DFT results

the decomposition of surface-bound CH3C(C)CH to surface-bound CH3C(C)C and hydrogen adatom on Rh(111) was studied in rev-vdW-DF2 (remark: not checked against measurements), where its reaction energy at infinite separation of the adsorbed species equals 0.20 eV. Within r²SCAN+rVV10 with HSE06 band edges, an interstitial Al atom in cubic zinc telluride (F-43m, no. 216) (remark: a lower state may be missing; the guest may have taken a host atom's site; spin-orbit coupling matters here, and is left out) is found to have a trap level Et − Ev (2+/+) of 0.57 eV and a trap depth Ec − Et (2+/+) of 1.75 eV. Within ωB97M-V/SMD//B3LYP-D4, the aqueous cleavage of the Sn-O bond of Sn(OH)3-OIn(OH)2(H2O) (a cluster model of an oxide of In, Ga, Zn or Sn, such as IGZO or ITO) by F⁻ (3 additional explicit H₂O, etchant at 1 mol L⁻¹, path starting with binding of the new group at the metal center) (remark: this method missed its lab check; includes the metal's uptake of water; the metal may hold too few waters; forms with a further bridge, which can be much lower, were left out) is found to have an Eel(reactant complex) − Eel(separated reactants) of -149.8 kJ mol⁻¹, an electronic energy ΔE of the first TS (formation of the tin-fluorine bond) with the isolated reactants as zero of -128.5 kJ mol⁻¹, an electronic energy of the uncleaved intermediate with a new non-water group attached to the metal, relative to the sum of the isolated reactant energies of -184.4 kJ mol⁻¹, a second-step (Sn–O bond scission) transition-state electronic energy relative to the reactants at infinite separation of -140.6 kJ mol⁻¹ and an electronic energy ΔE of the product complex referenced to the free reactants of -142.0 kJ mol⁻¹. Within r²SCAN+rVV10, the 180° domain wall on (100) in polar orthorhombic (Pca21) HfO2 (with the tetragonal pattern kept and the polar layers shifted by half a cell, at -3% biaxial strain across the polar axis) (remark: not checked against measurements) is found to have a domain wall energy of 652.2 mJ/m², a barrier for rigid one-step wall motion, O staying in its cation tetrahedron of 14.8 mJ/m², an electric field at which the rigid-wall migration barrier vanishes at 0 K, with oxygen staying inside its cation tetrahedron of 1.5 MV/cm, a ΔP across the domain wall with O confined to its cation tetrahedron of 126.9 μC/cm² and an interfacial expansion normal to the DW of 1 pm. Within HSE06, an O vacancy near the amorphous-Al2O3/bixbyite-In2O3(001) interface (0.0 Å into the bixbyite In2O3 from interface 1, total charge 0, reaction: the O vacancy + H2 → 2 H on its cations) (remark: one path at one site in one model; not checked against measurements) is found to have a forward reaction barrier of 0.89 eV, an activation energy for the reverse reaction, Ea,r of 0.99 eV and a reaction energy ΔEr (EFS − EIS) of -0.10 eV. N_O in amorphous In-Zn oxide (In:Zn = 2:1) was studied in HISS (remark: a learned potential made the glass; not checked against measurements, and a related check on crystals missed), where its standard deviation among sites of the thermodynamic charge transition level (+1/-1) equals 0.30 eV and its SD over sites of the (+1/-1) CTL above the VBM equals 0.29 eV. The reaction Ru(tmm)(CO)3 → Ru(tmm)(CO)2* + CO (Ru(tmm)(CO)3 = tricarbonyl(trimethylenemethane)ruthenium) at a full inhibitor layer of (dimethylamino)trimethylsilane (bound by SiMe3(NMe2) + H* → SiC3H9* + C2H7N; 3.9 per nm²), less one molecule per cell, on amorphous Ta2O5 surface with an OH density of 4.7 nm⁻² (1.27 nm² periodic slab model) was studied in ωB97M-V//r²SCAN+rVV10 (remark: not checked against measurements; one patch of a glass that a learned potential made; the slab has a lower form), where its apparent activation energy relative to the separated reactants equals 1.35 eV, its Ea from the adsorbed state equals 1.87 eV, its inhibitor-induced shift in transition-state energy (inhibited minus uninhibited surface, each at its best site) equals 0.71 eV, its reaction energy before product desorption, relative to the separated reactants equals 0.99 eV and its reaction energy including product desorption, relative to the separated reactants equals 1.00 eV. Al0.67Sc0.33N:Ga (8.33 cat%), layered hexagonal structure with the layers fixed flat (fully relaxed, single Al28Sc16Ga4N48 SQS) was studied in HSE06 on r²SCAN+rVV10 geometries (remark: not checked against measurements), where its energy above the wurtzite phase equals 94.3 meV per formula unit.